Calculated properties

DFT-HSE06 run on alpha-quartz SiO2 [P3221], vacancy of O, charge -1, spin 1/2, about C1 symmetry, nucleus: O with 2 Si at 1.61 to 1.63 Å, 4.23 Å from the atom with the most spin (remark: a lower, rearranged state exists) finished: ¹⁷O A_iso = -5.24 MHz, axial component of the ¹⁷O hyperfine tensor, (A∥ − A_iso)/2 = -0.82 MHz, C_Q(¹⁷O) = -5.23 MHz, η_EFG = 0.24, Voronoi spin population of the atom = 0.005 electrons, N_s↑ − N_s↓ in the atom's PAW sphere = 0.001 electrons
PBEsol on HSE06 geometries run on monoclinic HfO2, La_{Hf}, charge +2, spin 3/2, about C1 symmetry, nucleus: O with 3 Hf at 2.13 to 2.28 Å and 1 O at 2.37 Å, with the most spin (remark: a lower, rearranged state exists) finished: ¹⁷O A_iso = -6.48 MHz, axial component of the ¹⁷O hyperfine tensor, (A∥ − A_iso)/2 = -24.7 MHz, C_Q(¹⁷O) = -7.82 MHz, Voronoi spin population of the atom = 0.506 electrons